| compound | space group | case | theory | result |
|---|---|---|---|---|
| Ca3HfTiMnO9 | P3m1 | - | PBEsol | max. atomic spin moment ms 2.613 Bohr magnetons |
| Nb4W2CoNi | R-3m | +2% biaxial strain in the (0001) plane | PBEsol | cell volume per atom 15.7 Å³ per atom |